## WMoRu5Ir (C2, no. 5)
MACE-MPA-0 (machine-learned potential) results
energy relative to the Amm2 order: 1.778 meV/atom

## FeRuGa (P1, no. 1)
DFT (r2SCAN) results
remark: doubtful: it includes the strain energy of another functional's geometry
energy relative to the Amm2 order: 23.89 meV/atom

## BaSrCu3O5 (C2/m, no. 12), C2/m order with 80% unlike pairs
DFT (LDA) results
remark: doubtful: it includes the strain energy of another functional's geometry
energy relative to the Amm2 order: -2.755 meV/atom

## Cd2HgZnSe4 (Ima2, no. 46)
r2SCAN0 results
remark: doubtful: it includes the strain energy of another functional's geometry
energy relative to the Amm2 order: -0.960 meV/atom

## KTlInF7 (Imma), Imm2 order with 0% unlike pairs
vdW-DF-cx results
remark: doubtful: it includes the strain energy of another functional's geometry
energy relative to the Amm2 order: -1.736 meV/atom

## Mn2Ga2AlIn (Pmm2, no. 25), Pmm2 order with 0% unlike pairs
hybrid DFT (HSE06) results
remark: doubtful: it includes the strain energy of another functional's geometry
energy relative to the Amm2 order: 2.902 meV/atom

## Zr2IClBr4 (Cm, no. 8), Cm order with 67% unlike pairs
vdW-DF-cx results
remark: doubtful: it includes the strain energy of another functional's geometry
energy relative to the Amm2 order: 1.145 meV/atom

## Ta3NbRu2 (P1)
MACE-MPA-0 (machine-learned potential) results
energy relative to the Amm2 order: -0.538 meV/atom

## FeCoB2 (P21/m, no. 11), P21/m order with 60% unlike pairs
DFT (r2SCAN) results
remark: doubtful: it includes the strain energy of another functional's geometry
energy relative to the Amm2 order: 12.74 meV/atom

## GaAl3P2As2 (C2)
hybrid DFT (HSE06) results
energy relative to the Amm2 order: -0.043 meV/atom

## Ti3Ir2NiIn2Si (Ama2, no. 40)
N12 results
remark: doubtful: it includes the strain energy of another functional's geometry
energy relative to the Amm2 order: 34.26 meV/atom

## PbSnTe2 (P-1, no. 2), P-1 order
PET-OMat-S (machine-learned potential) results
remark: doubtful: it includes the strain energy of another functional's geometry
energy relative to the Amm2 order: -0.973 meV/atom

## Mg2ZnAl (P21/m, no. 11), P21/m order with 100% unlike pairs
r2SCAN-L results
remark: doubtful: it includes the strain energy of another functional's geometry
energy relative to the Amm2 order: 4.063 meV/atom

## GaAl3SbPAs2 (Imm2), Imm2 order with 50% unlike pairs
GFN1-xTB (tight binding) results
energy relative to the Amm2 order: -2.306 meV/atom

## Ru4PtNi (Pm), Pm order
hybrid DFT (HSE06) results
remark: doubtful: it includes the strain energy of another functional's geometry
energy relative to the Amm2 order: -10.55 meV/atom

## Zr2Ti2Fe2As3 (Ima2, no. 46)
hybrid DFT (HSE06) results
remark: doubtful: it includes the strain energy of another functional's geometry
energy relative to the Amm2 order: 37.73 meV/atom

## HfSi3C4 (P-43m, no. 215), Imm2 order with 50% unlike pairs
LDA (VWN) results
remark: doubtful: it includes the strain energy of another functional's geometry
energy relative to the Amm2 order: 1.288 meV/atom

## Yb3Ag2HgGe3 (Cm, no. 8)
DFT (r2SCAN) results
energy relative to the Amm2 order: 2.867 meV/atom

## GaAlB2As4 (P1, no. 1)
TPSSh results
remark: doubtful: it includes the strain energy of another functional's geometry
energy relative to the Amm2 order: 17.88 meV/atom

## RuPd3Ir2Si3 (Imm2, no. 44)
HSE12s+SOC results
remark: doubtful: it includes the strain energy of another functional's geometry
energy relative to the Amm2 order: -0.034 meV/atom

## Mg2Cd2S3Se (Cmm2, no. 35)
PET-OMat-S (machine-learned potential) results
energy relative to the Amm2 order: -0.885 meV/atom

## B2PN (Pm, no. 6)
DFT (LDA) results
remark: doubtful: it includes the strain energy of another functional's geometry
energy relative to the Amm2 order: 9.837 meV/atom

## CaY2Au2AgIn3 (Cm, no. 8)
DFT (LDA) results
remark: doubtful: it includes the strain energy of another functional's geometry
energy relative to the Amm2 order: -3.521 meV/atom

## TaWRh4Ni2 (C2)
GAM results
remark: doubtful: it includes the strain energy of another functional's geometry
energy relative to the Amm2 order: 1.209 meV/atom